Simulation summary

According to r²SCAN, V3Ir2Pt (space group P4/mmm) has a slope of ln(magnetic moment) vs. ln(volume) of 8.94 and a bulk modulus under hydrostatic loading of 260 GPa.
According to r2SCAN+U, Ni₂MnIrO₈ (space group Cmmm, No. 65) has a slope of ln(magnetic moment) vs. ln(volume) of 1.28 and a bulk modulus under hydrostatic loading of 168 GPa.
At the r²SCAN level, Cr2IrB2 (space group Cmcm) shows a slope of ln(magnetic moment) vs. ln(volume) of 2.71 and a bulk modulus under hydrostatic loading of 227 GPa.
At the r²SCAN level, Gd₂Mo₂C₃ (space group C2/m, No. 12) shows a slope of ln(magnetic moment) vs. ln(volume) of 0.02 and a bulk modulus under hydrostatic loading of 155 GPa.
At the r²SCAN level, YCo3Ga2 (space group Cmmm) shows a slope of ln(magnetic moment) vs. ln(volume) of 1.83 and a bulk modulus under hydrostatic loading of 115 GPa.
At the r²SCAN level, Sc2Ni3Sn2 (space group R3m) shows a slope of ln(magnetic moment) vs. ln(volume) of 1.45 and a bulk modulus under hydrostatic loading of 120 GPa.
According to r²SCAN, BaMn₂AsN₂ (space group P-1, No. 2) has a slope of ln(magnetic moment) vs. ln(volume) of 0.67 and a bulk modulus under hydrostatic loading of 28.8 GPa.
At the r²SCAN level, Ni3S4 (space group Fd-3m) shows a slope of ln(magnetic moment) vs. ln(volume) of 11.8 and a bulk modulus under hydrostatic loading of 99.0 GPa.
At the r²SCAN level, TiCoNiZn (space group F-43m) shows a slope of ln(magnetic moment) vs. ln(volume) of 1.41 and a bulk modulus under hydrostatic loading of 170 GPa.
At the r²SCAN level, LiAg₃Ir₂O₆ (space group C2/m, No. 12) shows a slope of ln(magnetic moment) vs. ln(volume) of -0.13 and a bulk modulus under hydrostatic loading of 99.1 GPa.
According to r²SCAN, Heusler GdPd₂In has a slope of ln(magnetic moment) vs. ln(volume) of 0.02 and a bulk modulus under hydrostatic loading of 110 GPa.
According to r²SCAN, Cr3Rh2N (space group P4132) has a slope of ln(magnetic moment) vs. ln(volume) of 1.30 and a bulk modulus under hydrostatic loading of 172 GPa.
At the r²SCAN level, FeCo₂Rh₉ (space group P4/mmm, No. 123) shows a slope of ln(magnetic moment) vs. ln(volume) of 0.79 and a bulk modulus under hydrostatic loading of 248 GPa.
According to r²SCAN, Mg4CoIn (space group Immm) has a slope of ln(magnetic moment) vs. ln(volume) of 0.78 and a bulk modulus under hydrostatic loading of 47.7 GPa.
At the r²SCAN level, ScZrFeRh (space group P4mm, No. 99) shows a slope of ln(magnetic moment) vs. ln(volume) of 3.66 and a bulk modulus under hydrostatic loading of 137 GPa.
At the r²SCAN level, V₇Ru (space group Im-3m, No. 229) shows a slope of ln(magnetic moment) vs. ln(volume) of 10.3 and a bulk modulus under hydrostatic loading of 211 GPa.